Relaxed structures from a DFT study of a Ge dangling bond (backed by two Si and one Ge) near the interface of SiO2 on relaxed Si0.75Ge0.25(001)

They can include metastable forms and reference structures, such as a clean host or a free molecule. Learned potentials proposed many of the starting structures, and made any amorphous part.

A reaction's end (FGe24H4O72Si112, net moment 1 μB), relaxed in HSE06:
213
Lattice="10.9898 0 0 0 10.9898 0 0.0872 0.6446 30.3031" pbc="T T T"
H 2.723 8.336 0.045
O 10.615 5.262 0.159
O 10.914 0.359 0.333
O 5.292 9.118 0.44
O 3.516 10.941 0.41
Ge 6.603 1.204 0.549
Ge 1.717 7.313 0.558
Si 4.687 4.716 0.732
Si 0.955 1.527 0.835
Si 6.568 6.263 0.756
Si 9.863 10.185 0.801
Si 9.496 4.368 0.918
Si 5.767 8.234 1.741
Si 2.736 0.401 1.812
Si 5.591 2.906 1.945
Si 2.87 5.704 1.909
Si 0.107 8.495 1.941
Si 8.201 0.208 2.058
Si 10.83 2.968 2.193
Si 8.204 5.663 2.287
Si 4.205 7.112 3.245
Si 1.537 9.829 3.245
Si 4.144 1.616 3.276
Si 1.445 4.335 3.279
Si 9.685 7.154 3.338
Si 6.942 9.67 3.283
Si 9.526 1.555 3.486
Si 6.922 4.153 3.479
Ge 5.503 0.121 4.608
Si 2.859 8.466 4.65
Ge 0.066 0.144 4.671
Si 2.802 2.974 4.668
Ge 0.053 5.7 4.678
Ge 5.501 5.653 4.686
Si 8.337 8.459 4.734
Si 8.276 2.91 4.89
Ge 6.87 1.49 6.14
Ge 1.439 1.587 6.074
Si 4.13 4.303 6.106
Si 9.682 4.322 6.128
Ge 6.946 7.048 6.082
Ge 1.462 7.102 6.071
Si 4.162 9.794 6.083
Si 9.683 9.795 6.121
Si 5.541 8.445 7.441
Si 2.815 0.179 7.453
Si 5.502 2.932 7.471
Si 0.055 2.952 7.468
Si 2.798 5.685 7.465
Si 8.313 5.673 7.483
Si 0.054 8.442 7.48
Si 8.317 11.146 7.489
Si 4.144 1.571 8.825
Si 9.668 1.578 8.81
Si 1.439 4.3 8.811
Si 6.935 4.277 8.805
Si 4.165 7.079 8.794
Si 9.655 7.072 8.823
Si 1.453 9.797 8.82
Si 6.932 9.779 8.808
Si 8.323 2.942 10.175
Si 2.81 2.959 10.178
Ge 5.528 5.668 10.163
Ge 11.016 5.651 10.183
Si 2.827 8.439 10.185
Si 8.287 8.443 10.173
Ge 0.059 11.178 10.197
Ge 5.548 11.171 10.186
Si 9.636 9.789 11.543
Ge 1.464 1.611 11.618
Ge 6.958 1.595 11.604
Si 4.153 4.303 11.569
Si 9.652 4.276 11.593
Ge 1.447 7.038 11.577
Ge 6.92 7.07 11.585
Si 4.179 9.79 11.578
Si 5.557 3.016 12.942
Si 8.297 5.657 12.931
Si 10.981 8.41 12.876
Si 2.873 11.185 12.946
Si 0.054 2.983 13.002
Si 2.796 5.618 12.976
Si 5.509 8.429 12.974
Si 8.341 11.16 12.955
Si 1.389 9.787 14.129
Si 4.266 1.611 14.288
Si 9.668 1.599 14.311
Si 6.893 4.404 14.338
Si 9.667 6.997 14.267
Si 4.091 7.052 14.306
Si 6.981 9.751 14.272
Si 1.451 4.287 14.422
Si 8.303 3.014 15.616
Si 2.651 8.428 15.556
Si 8.348 8.385 15.628
Ge 0.091 11.155 15.611
Ge 5.695 11.187 15.643
Si 2.838 2.845 15.729
Ge 0.077 5.747 15.803
Ge 5.495 5.812 15.769
Ge 3.758 10.163 16.685
Si 2.023 0.843 16.819
Si 10.126 9.358 16.819
Si 7.123 1.593 17.005
Si 0.88 7.727 16.966
Si 4.229 4.24 17.059
Ge 9.75 4.166 17.147
Si 6.905 7.26 17.125
O 8.35 0.986 17.947
O 7.543 6.148 18.113
H 3.945 9.759 18.138
O 3.347 5.109 18.176
O 6.324 8.404 18.166
Si 5.465 2.619 18.259
O 9.732 9.78 18.374
O 1.842 0.705 18.482
O 1.075 7.652 18.621
O 4.356 1.475 18.665
Si 8.726 5.418 18.933
Si 8.829 10.919 19.063
O 0.92 5.159 19.201
O 2.298 2.993 19.306
Si 2.909 1.526 19.387
Si 2.394 4.567 19.371
O 9.762 6.558 19.455
Si 0.374 6.609 19.645
Si 6.458 9.045 19.646
O 6.05 3.145 19.673
O 7.489 10.284 19.69
O 9.717 0.697 20.222
H 10.1 2.376 20.198
O 8.024 4.748 20.23
O 5.009 9.576 20.161
F 10.431 3.179 20.543
Si 6.591 4.211 20.737
O 2.947 4.934 20.833
O 6.98 7.975 20.757
O 3.113 1.101 20.919
O 5.508 5.399 20.86
O 3.783 7.389 20.894
O 0.757 6.875 21.186
Si 4.085 5.892 21.415
Si 4.199 8.868 21.38
Si 10.273 11.285 21.718
O 2.893 9.684 21.828
O 9.947 9.721 21.862
O 0.863 0.467 21.957
O 6.756 3.439 22.135
Si 2.452 11.222 22.1
Si 6.73 8.023 22.363
O 5.269 8.696 22.604
Si 0.431 6.626 22.744
O 9.464 1.128 22.825
O 6.841 6.536 22.95
O 4.01 5.84 23.021
O 10.116 7.484 23.104
O 7.829 8.91 23.123
O 10.928 5.145 23.159
Si 9.434 8.915 23.155
O 2.992 0.622 23.568
O 1.736 6.992 23.636
O 5.011 2.219 23.743
Si 6.357 3.083 23.651
Si 9.069 1.832 24.224
O 7.504 2.149 24.263
Si 3.08 6.327 24.253
O 9.907 3.175 24.394
Si 7.036 5.866 24.408
O 6.212 4.473 24.474
Si 10.03 4.764 24.452
O 8.592 5.495 24.549
O 9.881 9.546 24.535
Si 3.942 1.398 24.624
O 2.762 5.044 25.161
O 3.884 7.399 25.156
O 3.04 2.462 25.424
O 9.364 0.9 25.498
O 6.478 6.931 25.503
O 4.644 11.428 25.736
O 10.806 5.171 25.802
Si 10.055 10.478 25.801
O 0.656 10.646 26.011
Si 3.146 3.871 26.185
Si 5.119 7.519 26.202
O 5.217 9.062 26.681
O 4.587 4.079 26.883
Si 4.484 10.465 27.042
O 9.396 9.808 27.119
O 2.902 10.251 27.293
O 2.14 3.87 27.419
Si 10.556 5.112 27.385
Si 1.423 10.845 27.416
O 4.865 6.611 27.515
O 9.065 5.635 27.742
O 1.344 1.41 27.777
O 10.699 3.59 27.967
Si 5.127 5.091 28.016
O 0.651 6.122 28.054
O 6.69 4.712 28.154
Si 1.164 2.925 28.259
O 5.052 11.079 28.45
O 0.617 9.998 28.531
Si 10.05 9.521 28.567
Si 7.936 5.428 28.873
O 10.084 7.975 28.976
Si 0.3 6.963 29.395
O 4.424 4.946 29.467
O 7.372 6.808 29.547
H 7.405 2.385 29.621
O 9.243 10.319 29.71
O 1.544 2.993 29.818
O 8.551 4.479 30.05
Si 5.066 11.213 30.09

A reaction's end (FGe24H4O72Si112, net moment 1 μB), relaxed in HSE06:
213
Lattice="10.9898 0 0 0 10.9898 0 0.0872 0.6446 30.3031" pbc="T T T"
H 2.719 8.343 0.052
O 10.605 5.279 0.163
O 10.905 0.358 0.335
O 5.288 9.117 0.444
O 3.512 10.94 0.41
Ge 6.599 1.206 0.554
Ge 1.712 7.318 0.559
Si 4.685 4.715 0.727
Si 0.948 1.526 0.829
Si 6.566 6.262 0.751
Si 9.856 10.184 0.811
Si 9.494 4.371 0.917
Si 5.765 8.23 1.741
Si 2.728 0.402 1.809
Si 5.584 2.907 1.947
Si 2.866 5.704 1.903
Si 0.102 8.494 1.945
Si 8.195 0.209 2.063
Si 10.827 2.969 2.189
Si 8.197 5.66 2.286
Si 4.201 7.11 3.241
Si 1.532 9.829 3.245
Si 4.136 1.614 3.274
Si 1.441 4.336 3.274
Si 9.678 7.152 3.338
Si 6.936 9.668 3.284
Si 9.522 1.557 3.485
Si 6.915 4.153 3.48
Ge 5.495 0.117 4.605
Si 2.853 8.464 4.646
Ge 0.058 0.145 4.67
Si 2.793 2.974 4.664
Ge 0.047 5.696 4.674
Ge 5.493 5.652 4.685
Si 8.329 8.457 4.734
Si 8.269 2.909 4.889
Ge 6.862 1.488 6.135
Ge 1.43 1.588 6.071
Si 4.12 4.302 6.102
Si 9.674 4.321 6.125
Ge 6.937 7.047 6.082
Ge 1.453 7.1 6.066
Si 4.153 9.791 6.08
Si 9.674 9.794 6.118
Si 2.807 0.178 7.445
Si 5.531 8.443 7.441
Si 0.042 2.949 7.467
Si 5.492 2.929 7.464
Si 2.786 5.682 7.461
Si 8.305 5.671 7.478
Si 0.045 8.439 7.474
Si 8.305 11.143 7.486
Si 4.137 1.567 8.819
Si 9.652 1.573 8.811
Si 1.425 4.297 8.807
Si 6.926 4.274 8.795
Si 4.154 7.075 8.79
Si 9.645 7.071 8.818
Si 1.443 9.798 8.808
Si 6.921 9.778 8.808
Si 8.302 2.939 10.174
Si 2.797 2.951 10.168
Ge 11.002 5.648 10.178
Ge 5.52 5.662 10.153
Si 2.816 8.444 10.171
Si 8.277 8.44 10.171
Ge 0.045 11.169 10.19
Ge 5.538 11.171 10.188
Si 9.624 9.784 11.546
Ge 1.448 1.604 11.605
Ge 6.939 1.596 11.618
Si 4.143 4.294 11.551
Si 9.632 4.274 11.586
Ge 1.431 7.05 11.556
Ge 6.907 7.066 11.577
Si 4.167 9.788 11.573
Si 2.794 5.632 12.93
Si 8.273 5.649 12.928
Si 10.963 8.396 12.878
Si 2.845 11.172 12.939
Si 0.043 2.982 12.982
Si 5.511 3.006 12.96
Si 5.501 8.428 12.966
Si 8.338 11.165 12.959
Si 1.371 9.774 14.128
Si 4.22 1.579 14.301
Si 9.679 1.599 14.316
Si 6.856 4.403 14.336
Si 4.084 7.041 14.287
Si 9.648 6.979 14.271
Si 6.974 9.75 14.263
Si 1.458 4.303 14.356
Si 2.636 8.399 15.535
Si 8.253 2.989 15.588
Si 8.347 8.39 15.623
Ge 0.099 11.145 15.623
Ge 5.669 11.166 15.639
Si 2.723 2.914 15.845
Ge 0.08 5.718 15.779
Ge 5.478 5.825 15.781
Ge 3.783 10.079 16.696
Si 10.127 9.35 16.828
Si 2.055 0.736 16.851
H 1.636 3.272 16.881
Si 7.102 1.564 16.992
Si 0.872 7.696 16.951
Ge 9.67 4.169 17.136
Si 4.227 4.261 17.09
Si 6.906 7.268 17.119
F 10.657 2.834 17.733
O 8.319 0.934 17.91
O 7.567 6.135 18.074
H 3.98 9.666 18.143
Si 5.478 2.628 18.25
O 3.333 5.073 18.244
O 6.334 8.396 18.175
O 9.733 9.769 18.377
O 1.887 0.659 18.51
O 1.101 7.578 18.598
O 4.366 1.492 18.66
Si 8.721 5.428 18.948
Si 8.841 10.928 19.066
O 0.879 5.092 19.282
Si 2.938 1.494 19.418
O 2.293 2.948 19.441
Si 2.374 4.523 19.43
O 9.765 6.565 19.451
O 6.105 3.137 19.654
Si 0.379 6.584 19.651
Si 6.468 9.048 19.652
O 7.5 10.278 19.698
O 9.719 0.695 20.209
O 5.015 9.573 20.168
O 8.046 4.756 20.258
Si 6.606 4.195 20.742
O 6.98 7.96 20.751
O 3.203 1.035 20.931
O 2.927 4.943 20.881
O 5.505 5.366 20.86
O 3.807 7.38 20.895
O 0.761 6.898 21.181
Si 4.094 5.885 21.428
Si 4.208 8.86 21.388
Si 10.299 11.325 21.68
O 0.898 0.509 21.913
O 2.89 9.653 21.853
O 9.997 9.758 21.891
O 6.771 3.42 22.136
Si 2.472 11.203 22.104
Si 6.744 8.024 22.357
O 5.283 8.696 22.608
Si 0.444 6.647 22.741
O 9.517 1.181 22.805
O 6.853 6.536 22.947
O 4.041 5.851 23.036
O 10.929 5.163 23.145
O 10.137 7.508 23.111
O 7.847 8.92 23.095
Si 9.451 8.94 23.155
O 3.001 0.61 23.576
O 1.754 6.995 23.63
Si 6.378 3.07 23.656
O 5.029 2.208 23.754
Si 9.102 1.849 24.212
O 7.53 2.138 24.259
Si 3.094 6.331 24.258
O 9.915 3.206 24.394
Si 7.043 5.869 24.407
O 6.238 4.465 24.471
Si 10.04 4.793 24.451
Si 3.95 1.391 24.628
O 8.605 5.523 24.554
O 9.85 9.545 24.561
O 2.768 5.045 25.158
O 3.883 7.405 25.17
O 3.047 2.463 25.417
O 9.416 0.926 25.489
O 6.476 6.93 25.501
O 4.645 11.427 25.747
O 10.822 5.199 25.797
Si 10.064 10.489 25.808
O 0.67 10.617 26.015
Si 3.154 3.871 26.18
Si 5.124 7.521 26.209
O 5.226 9.062 26.692
O 4.595 4.081 26.876
O 9.392 9.848 27.133
Si 4.49 10.463 27.052
O 2.909 10.244 27.311
O 2.15 3.867 27.416
Si 10.563 5.118 27.379
Si 1.429 10.838 27.421
O 4.872 6.611 27.522
O 9.071 5.636 27.738
O 1.345 1.409 27.761
O 10.704 3.591 27.945
Si 5.133 5.089 28.015
O 0.658 6.12 28.062
Si 1.166 2.922 28.246
O 6.696 4.71 28.151
O 0.617 10.009 28.545
O 5.059 11.083 28.456
Si 10.049 9.533 28.572
Si 7.942 5.427 28.869
O 10.086 7.981 28.958
Si 0.297 6.97 29.394
O 4.428 4.937 29.463
O 7.377 6.806 29.545
H 7.401 2.386 29.626
O 9.236 10.311 29.725
O 1.534 2.987 29.809
O 8.556 4.478 30.045
Si 5.065 11.214 30.096

A reaction's end (FGe24H3O72Si112), relaxed in HSE06:
212
Lattice="10.9898 0 0 0 10.9898 0 0.0872 0.6446 30.3031" pbc="T T T"
H 2.722 8.341 0.052
O 10.609 5.274 0.161
O 10.908 0.36 0.336
O 5.288 9.117 0.443
O 3.514 10.942 0.408
Ge 6.602 1.203 0.552
Ge 1.714 7.316 0.56
Si 4.686 4.713 0.728
Si 0.951 1.528 0.831
Si 6.566 6.262 0.752
Si 9.86 10.185 0.811
Si 9.495 4.37 0.916
Si 5.766 8.231 1.741
Si 2.732 0.403 1.809
Si 5.588 2.905 1.946
Si 2.868 5.702 1.906
Si 0.105 8.494 1.945
Si 8.198 0.208 2.064
Si 10.828 2.969 2.191
Si 8.2 5.661 2.286
Si 4.203 7.109 3.244
Si 1.536 9.829 3.245
Si 4.14 1.614 3.274
Si 1.443 4.335 3.277
Si 9.681 7.151 3.338
Si 6.938 9.668 3.285
Si 9.524 1.557 3.486
Si 6.918 4.152 3.48
Ge 5.498 0.118 4.607
Si 2.856 8.464 4.648
Ge 0.062 0.143 4.67
Si 2.797 2.972 4.667
Ge 0.049 5.697 4.677
Ge 5.496 5.65 4.686
Si 8.333 8.456 4.734
Si 8.272 2.909 4.891
Ge 6.865 1.487 6.138
Ge 1.435 1.584 6.074
Si 4.124 4.3 6.105
Si 9.677 4.32 6.128
Ge 6.941 7.045 6.082
Ge 1.457 7.1 6.068
Si 4.157 9.79 6.082
Si 9.678 9.792 6.119
Si 5.535 8.441 7.44
Si 2.81 0.174 7.452
Si 0.049 2.948 7.467
Si 5.496 2.928 7.469
Si 2.79 5.681 7.463
Si 8.307 5.669 7.482
Si 0.049 8.438 7.478
Si 8.311 11.143 7.486
Si 4.139 1.567 8.824
Si 9.662 1.573 8.808
Si 1.431 4.296 8.81
Si 6.928 4.272 8.803
Si 4.158 7.074 8.791
Si 9.649 7.069 8.822
Si 1.448 9.792 8.818
Si 6.926 9.776 8.806
Si 8.315 2.936 10.173
Si 2.803 2.954 10.176
Ge 11.008 5.645 10.182
Ge 5.519 5.662 10.16
Si 2.82 8.432 10.183
Si 8.28 8.439 10.171
Ge 0.051 11.172 10.193
Ge 5.542 11.166 10.185
Si 9.63 9.784 11.541
Ge 1.456 1.604 11.614
Ge 6.953 1.589 11.603
Si 4.144 4.297 11.567
Si 9.641 4.27 11.592
Ge 1.44 7.03 11.575
Ge 6.91 7.066 11.579
Si 4.173 9.783 11.574
Si 5.545 3.007 12.938
Si 8.281 5.652 12.928
Si 10.975 8.404 12.871
Si 2.864 11.175 12.941
Si 0.043 2.974 12.996
Si 2.788 5.61 12.977
Si 5.502 8.423 12.971
Si 8.335 11.154 12.955
Si 1.38 9.78 14.126
Si 4.257 1.599 14.282
Si 9.668 1.589 14.311
Si 6.868 4.404 14.335
Si 4.081 7.049 14.303
Si 9.654 6.996 14.258
Si 6.973 9.743 14.271
Si 1.444 4.268 14.418
Si 8.265 2.992 15.591
Si 2.644 8.425 15.552
Si 8.343 8.382 15.628
Ge 0.092 11.146 15.612
Ge 5.679 11.172 15.637
Si 2.828 2.823 15.724
Ge 0.074 5.754 15.775
Ge 5.467 5.807 15.78
Ge 3.743 10.16 16.685
Si 2.009 0.84 16.835
Si 10.123 9.355 16.825
Si 7.101 1.578 16.994
Si 0.877 7.715 16.958
Si 4.189 4.232 17.062
Ge 9.705 4.186 17.114
Si 6.904 7.243 17.12
F 10.87 2.935 17.568
O 8.328 0.974 17.925
O 7.578 6.099 18.056
H 3.954 9.742 18.131
Si 5.458 2.63 18.248
O 3.255 5.061 18.169
O 6.331 8.364 18.181
O 9.73 9.787 18.371
O 1.857 0.686 18.496
O 1.093 7.587 18.607
O 4.35 1.494 18.665
Si 8.734 5.413 18.947
Si 8.835 10.94 19.063
O 0.852 5.101 19.295
Si 2.914 1.504 19.41
O 2.272 2.959 19.419
Si 2.348 4.532 19.404
O 9.75 6.575 19.458
O 6.085 3.152 19.647
Si 6.465 9.045 19.646
Si 0.363 6.598 19.66
O 7.489 10.283 19.673
O 9.709 0.698 20.215
O 5.014 9.577 20.16
O 8.051 4.741 20.253
Si 6.602 4.2 20.736
O 2.942 4.953 20.836
O 6.986 7.974 20.757
O 3.172 1.05 20.925
O 5.515 5.385 20.853
O 3.804 7.389 20.886
O 0.752 6.909 21.189
Si 4.096 5.894 21.411
Si 4.205 8.869 21.38
Si 10.285 11.32 21.687
O 2.887 9.661 21.843
O 0.882 0.503 21.925
O 9.982 9.752 21.89
O 6.758 3.423 22.13
Si 2.46 11.207 22.102
Si 6.738 8.033 22.362
O 5.276 8.703 22.604
Si 0.434 6.649 22.748
O 9.5 1.174 22.811
O 6.846 6.544 22.949
O 4.023 5.846 23.018
O 10.921 5.162 23.144
O 10.124 7.506 23.121
O 7.838 8.926 23.11
Si 9.442 8.94 23.162
O 2.995 0.612 23.573
O 1.746 6.994 23.636
O 5.023 2.208 23.75
Si 6.366 3.076 23.652
Si 9.092 1.85 24.216
Si 3.09 6.327 24.25
O 7.523 2.155 24.261
O 9.921 3.198 24.396
Si 7.037 5.87 24.406
O 6.219 4.473 24.463
Si 10.035 4.786 24.45
O 8.595 5.507 24.549
Si 3.946 1.39 24.625
O 9.855 9.55 24.561
O 2.771 5.039 25.151
O 3.887 7.398 25.158
O 3.045 2.459 25.42
O 9.394 0.924 25.494
O 6.477 6.929 25.505
O 4.644 11.423 25.741
O 10.815 5.201 25.795
Si 10.057 10.493 25.811
O 0.661 10.635 26.016
Si 3.153 3.869 26.179
Si 5.121 7.517 26.206
O 5.219 9.058 26.688
O 4.594 4.077 26.877
Si 4.486 10.462 27.049
O 9.39 9.843 27.134
O 2.904 10.248 27.305
O 2.147 3.871 27.414
Si 10.561 5.121 27.378
Si 1.426 10.844 27.421
O 4.865 6.608 27.518
O 9.068 5.639 27.738
O 1.347 1.413 27.769
O 10.703 3.595 27.946
Si 5.131 5.087 28.014
O 6.694 4.711 28.149
O 0.656 6.124 28.058
Si 1.165 2.928 28.249
O 0.616 10.008 28.543
O 5.056 11.079 28.453
Si 10.049 9.531 28.573
Si 7.94 5.429 28.869
O 10.086 7.981 28.963
Si 0.298 6.97 29.394
O 4.428 4.937 29.464
O 7.374 6.807 29.545
H 7.405 2.385 29.625
O 9.238 10.314 29.725
O 1.534 2.995 29.811
O 8.556 4.479 30.045
Si 5.066 11.213 30.093
